Calculated properties

At the r2SCAN level, interstitial H near the interface of Al2O3 on GaN(0001) (3.7 Å into the amorphous Al2O3 from interface 1, the Ga face, (0001), of GaN against Al2O3, bonded to 1 O at charge +1, bonded to 2 Al at charge -1) (remark: one site in one model; a metastable level in HSE06; the same calculation in HSE06 missed its lab check) shows a (0/-1) charge transition level above the VBM of GaN of 0.54 eV.

According to HSE06, V_N near the interfaces of Si3N4 on polar-terminated GaN (5.3 Å deep in a-Si3N4 on N-face GaN (000-1), interface 2, 3 Si neighbours) (remark: one site in one model; a metastable level; includes a wider rearrangement of the stack; not converged with the cell's size; this method missed its lab check) has a (+3/+2) charge transition level above the VBM of GaN of 2.03 eV, an energy from the +3/+2 defect transition level up to the GaN CBM of 1.18 eV, a thermodynamic transition level ε(+3/+2) relative to the valence band maximum of amorphous Si3N4 of 1.59 eV and a (+3/+2) charge transition level below the CBM of amorphous Si3N4 of 2.85 eV.

According to HSE06, an O vacancy with added H near the interface of SiO2 on the polar faces of GaN (0.7 Å deep in a-SiO2 on Ga-face GaN (0001), interface 1) (remark: one site in one model; a metastable level; this method missed its lab check) has a (+1/0) charge transition level above the VBM of GaN of 2.82 eV.